First-principles data

1. indium gallium oxide (amorphous, 2 In per 1 Ga), O atom (bonded to 2 In and 2 Ga; 3.07 Å from the defect) at an O vacancy (charge 0; the missing O was bonded to 4 In; nearest metals In at 1.8 Å, In at 2.1 Å, In at 2.3 Å, In at 2.7 Å and Ga at 3.7 Å): LAK on r²SCAN geometries (remark: such values missed their lab check; a learned potential made the glass) C_Q(¹⁷O) 3.02 MHz
2. Si(111), with one OH on each top Si atom, ordered monolayer of the aminosilane C16H37NSi (O-H* + R-SiMe2(NMe2) → O-SiMe2R* + HNMe2, R = dodecyl), 3.13 molecules per nm², 2 per cell: r²SCAN+rVV10 on rev-vdW-DF2 geometries (remark: this kind of calculation missed its lab check; such changes were mostly too negative; includes a rearrangement of the surface) WF shift vs. uncoated substrate (flat-band vacuum-level step) -0.30 eV
3. CaF2(111) slab, ligand transfer F* + HBr → Br* + HF, which hands Br to a top Ca atom (originally bonded to 7 F), 1.52 nm² cell: ωB97M-V//r²SCAN+rVV10 (remark: r2SCAN+rVV10 missed its lab check on barriers; a barrierless path may exist; a higher saddle may lie on the way; a more strongly bound state lies off this path; the saddle covers only a later part of the step) maximum energy climb along the path through desorption, from any state to a later one 0.33 eV
4. single Co adatom on monolayer h-BN under 3% of biaxial tension: r²SCAN+rVV10 nearest-neighbor B distance at the lowest-energy site 2.32 Å, Δz from the clean surface's topmost atom, at the most stable binding site 1.77 Å, QTAIM (Bader) charge at the minimum-energy site 0.14 e, abs(μ_spin) on the adatom (Hirshfeld, lowest site) 2.78 Bohr magnetons